Relaxed structures from a DFT study of the reaction AsH3(g) + CH3* → AsH2* + CH4(g) (exchange with a surface group; the molecule's H atom bonds to the surface group's C atom, and the rest of the molecule stays on the surface) at a surface Al atom on otherwise clean AlAs(110)

They can include metastable forms and reference structures, such as a clean host or a free molecule. Learned potentials proposed many of the starting structures, and made any amorphous part.

A slab (Al30As31CH19), relaxed in r2SCAN+rVV10 with the first 24 atoms held:
81
Lattice="12.0183 0 0 0 11.331 0 0 0 25" pbc="T T F"
H 0 0.912 6
H 4.006 0.912 6
H 8.012 0.912 6
H 2.003 3.366 6.041
H 6.009 3.366 6.041
H 10.015 3.366 6.041
H 0 6.578 6
H 4.006 6.578 6
H 8.012 6.578 6
H 2.003 9.031 6.041
H 6.009 9.031 6.041
H 10.015 9.031 6.041
Al 0 0 7.29
Al 4.006 0 7.29
Al 8.012 0 7.29
As 2.003 4.249 7.29
As 6.009 4.249 7.29
As 10.015 4.249 7.29
Al 0 5.665 7.29
Al 4.006 5.665 7.29
Al 8.012 5.665 7.29
As 2.003 9.915 7.29
As 6.009 9.915 7.29
As 10.015 9.915 7.29
As -0.001 1.348 9.316
As 4.009 1.346 9.318
As 8.01 1.35 9.313
Al 2.006 2.758 9.255
Al 6.009 2.767 9.27
Al 10.013 2.764 9.269
As 0.001 7.013 9.316
As 4.007 7.002 9.33
As 8.01 7.01 9.32
Al 2.009 8.421 9.267
Al 6.004 8.421 9.264
Al 10.013 8.421 9.261
As 2.009 4.182 11.261
As 6.012 4.162 11.299
As 10.01 4.165 11.298
Al 4.024 5.601 11.336
Al 8.007 5.595 11.306
Al 12.01 5.588 11.292
As 2.005 9.816 11.303
As 6.014 9.811 11.298
As 10.004 9.821 11.287
Al 4.014 11.239 11.283
Al 12.015 11.236 11.277
Al 8.005 11.254 11.282
Al 2.008 2.732 13.24
As 4.028 1.362 13.281
As 8.003 1.367 13.275
As 12.003 1.365 13.271
As 0.002 7.035 13.275
As 8.007 7.006 13.333
Al 6.009 2.826 13.391
Al 10.002 2.793 13.367
As 4.013 6.976 13.356
Al 2.04 8.432 13.377
Al 5.986 8.429 13.371
Al 10.01 8.44 13.351
Al 0.002 10.849 14.808
Al 4.037 10.85 14.83
Al 8.008 10.857 14.825
Al 7.976 5.134 14.892
Al 11.855 5.404 15.059
As 2.026 4.274 15.154
Al 4.173 5.603 15.424
As 6.004 3.97 15.532
As 9.984 3.962 15.521
As 2.012 9.722 15.492
As 6.024 9.677 15.509
As 10.022 9.686 15.486
H 1.89 3.327 16.325
H 3.184 7.354 17.042
C 3.983 6.608 17.097
As 11.92 6.739 17.265
H 4.902 7.145 17.348
H 0.689 8.007 17.423
H 3.764 5.925 17.924
H 10.61 7.149 17.865
H 0.45 5.946 18.417

A slab (Al30As31CH19), relaxed in r2SCAN+rVV10 with the first 24 atoms held:
81
Lattice="12.0183 0 0 0 11.331 0 0 0 25" pbc="T T F"
H 0 0.912 6
H 4.006 0.912 6
H 8.012 0.912 6
H 2.003 3.366 6.041
H 6.009 3.366 6.041
H 10.015 3.366 6.041
H 0 6.578 6
H 4.006 6.578 6
H 8.012 6.578 6
H 2.003 9.031 6.041
H 6.009 9.031 6.041
H 10.015 9.031 6.041
Al 0 0 7.29
Al 4.006 0 7.29
Al 8.012 0 7.29
As 2.003 4.249 7.29
As 6.009 4.249 7.29
As 10.015 4.249 7.29
Al 0 5.665 7.29
Al 4.006 5.665 7.29
Al 8.012 5.665 7.29
As 2.003 9.915 7.29
As 6.009 9.915 7.29
As 10.015 9.915 7.29
As 0 1.346 9.318
As 4.008 1.344 9.319
As 8.01 1.353 9.312
Al 2.005 2.756 9.253
Al 6.007 2.768 9.271
Al 10.014 2.763 9.27
As 0 7.02 9.312
As 4.009 7.003 9.33
As 8.011 7.004 9.323
Al 2.013 8.423 9.267
Al 6.009 8.421 9.264
Al 10.006 8.423 9.262
As 2.01 4.183 11.259
As 6.009 4.161 11.298
As 10.013 4.165 11.3
Al 4.026 5.603 11.334
Al 8.005 5.592 11.314
Al 12.01 5.592 11.28
As 2.004 9.81 11.307
As 6.016 9.814 11.296
As 10.002 9.823 11.289
Al 4.012 11.234 11.283
Al 12.015 11.234 11.28
Al 8.007 11.261 11.284
Al 2.019 2.712 13.224
As 4.037 1.347 13.285
As 7.999 1.39 13.273
As 12.005 1.36 13.275
As 8.002 6.991 13.326
As 12.012 7.056 13.274
Al 6.002 2.841 13.398
Al 10.005 2.798 13.373
As 4.017 6.97 13.36
Al 2.054 8.431 13.387
Al 5.997 8.424 13.363
Al 9.978 8.446 13.356
Al 11.844 5.237 14.828
Al 0.02 10.841 14.814
Al 4.014 10.833 14.838
Al 8.02 10.879 14.814
Al 7.957 5.299 15.105
As 2.03 4.257 15.153
Al 4.179 5.602 15.436
As 5.995 3.966 15.527
As 9.979 3.971 15.539
As 2.007 9.683 15.518
As 6.036 9.694 15.492
As 10.022 9.705 15.481
H 1.821 3.295 16.297
C 3.922 6.641 17.082
H 4.575 7.517 17.122
H 2.897 7.015 17.154
As 7.959 6.651 17.313
H 8.9 7.79 17.58
H 6.692 7.241 17.849
H 4.118 6.024 17.964
H 8.311 5.767 18.476

A slab (Al30As31H15), relaxed in r2SCAN+rVV10 with the first 24 atoms held:
76
Lattice="12.0183 0 0 0 11.331 0 0 0 25" pbc="T T F"
H 0 0.912 6
H 4.006 0.912 6
H 8.012 0.912 6
H 2.003 3.366 6.041
H 6.009 3.366 6.041
H 10.015 3.366 6.041
H 0 6.578 6
H 4.006 6.578 6
H 8.012 6.578 6
H 2.003 9.031 6.041
H 6.009 9.031 6.041
H 10.015 9.031 6.041
Al 0 0 7.29
Al 4.006 0 7.29
Al 8.012 0 7.29
As 2.003 4.249 7.29
As 6.009 4.249 7.29
As 10.015 4.249 7.29
Al 0 5.665 7.29
Al 4.006 5.665 7.29
Al 8.012 5.665 7.29
As 2.003 9.915 7.29
As 6.009 9.915 7.29
As 10.015 9.915 7.29
As -0.001 1.344 9.32
As 4.007 1.345 9.32
As 8.015 1.35 9.313
Al 2.001 2.756 9.254
Al 6.011 2.761 9.268
Al 10.017 2.765 9.268
As 4.005 7.019 9.311
As 8.013 7.01 9.32
As 12.017 7.003 9.329
Al 1.993 8.426 9.269
Al 6.014 8.425 9.263
Al 10.019 8.424 9.265
As 2 4.181 11.263
As 6.015 4.161 11.3
As 10.015 4.158 11.295
Al 4.018 5.589 11.277
Al 8.021 5.593 11.302
Al 12.001 5.599 11.331
As 1.999 9.813 11.307
As 6.018 9.823 11.289
As 10.009 9.816 11.297
Al 4.007 11.238 11.286
Al 12.012 11.241 11.29
Al 8.015 11.256 11.286
Al 1.989 2.725 13.241
As 4.015 1.357 13.29
As 8.022 1.367 13.283
As 11.994 1.355 13.296
As 8.024 7.01 13.321
As 12.011 6.975 13.349
As 4.011 7.059 13.263
Al 6.017 2.782 13.367
Al 10.012 2.824 13.387
Al 1.957 8.442 13.394
Al 10.043 8.438 13.374
Al 6.036 8.456 13.365
Al 4.174 5.26 14.832
Al 0.004 10.831 14.846
Al 4.011 10.826 14.827
Al 8.022 10.851 14.834
Al 8.049 5.153 14.886
As 1.965 4.288 15.168
Al 11.817 5.612 15.413
As 6.038 3.972 15.54
As 10.004 3.966 15.531
As 2.013 9.681 15.521
As 6.019 9.676 15.501
As 10.016 9.677 15.508
H 2.156 3.338 16.325
As 0.083 6.845 17.513
H 10.593 6.93 17.685
H 0.116 5.494 18.223

A slab (Al30As31H15), relaxed in r2SCAN+rVV10 with the first 24 atoms held:
76
Lattice="12.0183 0 0 0 11.331 0 0 0 25" pbc="T T F"
H 0 0.912 6
H 4.006 0.912 6
H 8.012 0.912 6
H 2.003 3.366 6.041
H 6.009 3.366 6.041
H 10.015 3.366 6.041
H 0 6.578 6
H 4.006 6.578 6
H 8.012 6.578 6
H 2.003 9.031 6.041
H 6.009 9.031 6.041
H 10.015 9.031 6.041
Al 0 0 7.29
Al 4.006 0 7.29
Al 8.012 0 7.29
As 2.003 4.249 7.29
As 6.009 4.249 7.29
As 10.015 4.249 7.29
Al 0 5.665 7.29
Al 4.006 5.665 7.29
Al 8.012 5.665 7.29
As 2.003 9.915 7.29
As 6.009 9.915 7.29
As 10.015 9.915 7.29
As 4.007 1.344 9.319
As 12.017 1.344 9.319
As 8.015 1.351 9.313
Al 2.001 2.756 9.253
Al 6.01 2.761 9.268
Al 10.017 2.766 9.269
As 4.005 7.02 9.311
As 8.014 7.009 9.319
As 12.017 7.002 9.33
Al 1.993 8.425 9.269
Al 6.015 8.425 9.262
Al 10.019 8.423 9.265
As 2 4.18 11.261
As 6.013 4.162 11.299
As 10.014 4.161 11.297
Al 4.015 5.59 11.277
Al 8.019 5.594 11.303
Al 12.002 5.599 11.334
As 1.999 9.813 11.307
As 6.021 9.821 11.289
As 10.009 9.814 11.298
Al 4.009 11.233 11.283
Al 12.01 11.24 11.289
Al 8.017 11.258 11.287
Al 1.995 2.715 13.233
As 4.019 1.349 13.286
As 8.023 1.373 13.283
As 11.992 1.356 13.292
As 8.023 7.011 13.321
As 4.009 7.059 13.265
Al 6.016 2.782 13.366
Al 10.014 2.83 13.391
As 12.01 6.978 13.353
Al 1.956 8.443 13.393
Al 10.039 8.441 13.378
Al 6.034 8.456 13.365
Al 4.174 5.256 14.83
Al 4.008 10.825 14.829
Al 12.008 10.836 14.844
Al 8.017 10.856 14.832
Al 8.05 5.156 14.889
As 1.971 4.272 15.153
Al 11.836 5.605 15.412
As 6.039 3.973 15.54
As 10.008 3.973 15.536
As 2.002 9.69 15.516
As 6.017 9.677 15.501
As 10.006 9.679 15.51
H 2.16 3.332 16.318
H 1.426 7.048 17.391
As 11.952 6.804 17.545
H 0.181 5.458 18.218

A slab (Al30As31H15), relaxed in r2SCAN+rVV10 with the first 24 atoms held:
76
Lattice="12.0183 0 0 0 11.331 0 0 0 25" pbc="T T F"
H 0 0.912 6
H 4.006 0.912 6
H 8.012 0.912 6
H 2.003 3.366 6.041
H 6.009 3.366 6.041
H 10.015 3.366 6.041
H 0 6.578 6
H 4.006 6.578 6
H 8.012 6.578 6
H 2.003 9.031 6.041
H 6.009 9.031 6.041
H 10.015 9.031 6.041
Al 0 0 7.29
Al 4.006 0 7.29
Al 8.012 0 7.29
As 2.003 4.249 7.29
As 6.009 4.249 7.29
As 10.015 4.249 7.29
Al 0 5.665 7.29
Al 4.006 5.665 7.29
Al 8.012 5.665 7.29
As 2.003 9.915 7.29
As 6.009 9.915 7.29
As 10.015 9.915 7.29
As 0 1.346 9.32
As 4.009 1.344 9.32
As 8.009 1.35 9.312
Al 2.006 2.756 9.254
Al 6.007 2.766 9.268
Al 10.013 2.761 9.268
As 0.003 7.021 9.309
As 4.008 7.002 9.332
As 8.01 7.011 9.32
Al 2.014 8.426 9.269
Al 6.005 8.423 9.266
Al 10.011 8.424 9.262
As 2.007 4.183 11.261
As 6.009 4.161 11.295
As 10.011 4.166 11.296
Al 4.023 5.603 11.34
Al 8.004 5.595 11.304
Al 12.009 5.593 11.276
As 2.009 9.811 11.308
As 6.016 9.812 11.301
As 10.007 9.821 11.289
Al 0 11.235 11.284
Al 4.015 11.239 11.288
Al 8.01 11.254 11.282
Al 2.015 2.725 13.236
As 4.029 1.355 13.291
As 8.007 1.372 13.273
As 12.009 1.359 13.283
As 8 7.01 13.326
As 12.014 7.06 13.264
Al 6.012 2.82 13.381
Al 10.009 2.786 13.362
As 4.014 6.973 13.37
Al 2.05 8.441 13.395
Al 5.982 8.44 13.384
Al 9.989 8.456 13.366
Al 11.854 5.258 14.828
Al 4.011 10.837 14.845
Al 12.007 10.836 14.825
Al 8.006 10.862 14.828
Al 7.979 5.149 14.886
As 2.039 4.278 15.163
Al 4.213 5.591 15.427
As 6.029 3.949 15.526
As 9.991 3.971 15.537
As 1.991 9.696 15.512
As 6.019 9.689 15.51
As 10.004 9.682 15.499
H 1.839 3.332 16.322
H 3.578 7.903 17.162
H 5.508 6.969 17.609
As 4.047 6.553 17.668

A slab (Al30As31H15), relaxed in r2SCAN+rVV10 with the first 24 atoms held:
76
Lattice="12.0183 0 0 0 11.331 0 0 0 25" pbc="T T F"
H 0 0.912 6
H 4.006 0.912 6
H 8.012 0.912 6
H 2.003 3.366 6.041
H 6.009 3.366 6.041
H 10.015 3.366 6.041
H 0 6.578 6
H 4.006 6.578 6
H 8.012 6.578 6
H 2.003 9.031 6.041
H 6.009 9.031 6.041
H 10.015 9.031 6.041
Al 0 0 7.29
Al 4.006 0 7.29
Al 8.012 0 7.29
As 2.003 4.249 7.29
As 6.009 4.249 7.29
As 10.015 4.249 7.29
Al 0 5.665 7.29
Al 4.006 5.665 7.29
Al 8.012 5.665 7.29
As 2.003 9.915 7.29
As 6.009 9.915 7.29
As 10.015 9.915 7.29
Al 2.01 2.747 9.249
As 0 1.343 9.325
As 4.007 1.332 9.329
As 8.01 1.35 9.318
Al 6.002 2.755 9.265
Al 10.015 2.755 9.264
As 4.008 7.02 9.31
As 8.013 7.009 9.318
As 12.016 7.018 9.311
Al 2.003 8.434 9.273
Al 6.015 8.434 9.27
Al 10.01 8.432 9.269
As 6.011 4.146 11.303
As 10.01 4.141 11.305
As 2.005 4.169 11.263
Al 4.021 5.586 11.272
Al 8.01 5.579 11.289
Al 12.003 5.574 11.267
As 2.005 9.826 11.303
As 6.019 9.833 11.291
As 10.006 9.837 11.293
Al 0.001 11.25 11.307
Al 4.013 11.252 11.329
Al 8.007 11.273 11.306
Al 2.045 2.677 13.225
As 4.018 7.074 13.24
As 12.015 7.06 13.231
As 12.016 1.336 13.342
As 8.002 1.351 13.34
As 8.001 7.029 13.276
As 4.023 1.279 13.359
Al 5.973 2.756 13.371
Al 10.012 2.761 13.378
Al 2.008 8.502 13.41
Al 6.02 8.512 13.392
Al 9.995 8.468 13.364
Al 8.007 5.208 14.845
Al 4.215 5.317 14.833
Al 11.81 5.307 14.825
Al 0.028 10.777 14.889
Al 7.977 10.8 14.891
As 2.003 4.298 15.16
Al 4.001 11.123 15.377
As 6.043 3.989 15.546
As 9.976 3.988 15.55
As 2.012 9.638 15.532
As 10.008 9.649 15.507
As 5.993 9.652 15.524
H 2.046 3.357 16.337
As 3.755 1.264 17.338
H 5.238 1.395 17.621
H 3.603 0.069 18.262
